DFT results

Formula & System & Method & S(3p) character of the attached electron's orbital after anion fragmentation [%] & Cl(3p) character of the attached electron's orbital after anion fragmentation [%] & H(1s) character of the attached electron's orbital after anion fragmentation [%] & Square root of the mean-square radius of the fragmented anion's excess-electron orbital [Å] \\
\hline
gaseous BCl3(SMe2) & name: trichloro(dimethyl sulfide)boron & ωB97M-V//ωB97X-D3(BJ) & 83 & 9 & 5 & 1.7 \\